Computed values

[DFT-r2SCAN] double perovskite Ba2MgMoO6, species: CO2 H2O: energy liberated on incorporation of CO2 = 1.96 eV per molecule, gravimetric CO2 uptake in the first step = 9.0 %, energy liberated on incorporation of H2O = 0.85 eV per molecule, gravimetric H2O uptake in the first step = 7.3 %
[DFT-r2SCAN] Sr2ScTaO6 in P21/c: energy liberated on incorporation of CO2 = 1.40 eV per molecule, gravimetric CO2 uptake in the first step = 13.3 %
[DFT-PBE] Ba2MgReO6 (barium magnesium rhenium oxide) in Fm-3m, #225, species: CO2, start: crystal: energy liberated on incorporation of CO2 = 1.52 eV per molecule, gravimetric CO2 uptake in the first step = 11.9 %
[DFT-r2SCAN] Ba4Na2O11W2 in Amm2, #38: energy liberated on incorporation of CO2 = 2.00 eV per molecule, gravimetric CO2 uptake in the first step = 11.6 %
[DFT-r2SCAN] Ba2CaO6Os in Fm-3m, #225: energy liberated on incorporation of CO2 = 1.37 eV per molecule, gravimetric CO2 uptake in the first step = 17.1 %
[DFT-r2SCAN] INa5O6 in C2/m, #12, species: CO2: energy liberated on incorporation of CO2 = 0.98 eV per molecule, gravimetric CO2 uptake in the first step = 26.1 %
[DFT-r2SCAN] Ba2NaO6Pu in P2_1/c, #14: energy liberated on incorporation of CO2 = 1.52 eV per molecule, gravimetric CO2 uptake in the first step = 10.4 %
[DFT-r2SCAN] double perovskite CrO6Sr2Ta: energy liberated on incorporation of CO2 = 1.33 eV per molecule, gravimetric CO2 uptake in the first step = 13.1 %